First-principles data

| crystal | case | functional | remark | initial-state Zn 1s core-level shift (CLS) from the mean Zn binding energy in the defect-free film [eV] |
|---|---|---|---|---|
| amorphous InGaZnO4 of low density (5.24 g/cm³) | Zn atom (neighbours O at 1.97, 1.98, 2.09 and 2.12 Å; nearest metal Zn at 3.03 Å), defect-free, quenched sample 6 | r2SCAN meta-GGA | not checked against measurements; a learned potential made the glass | 0.19 |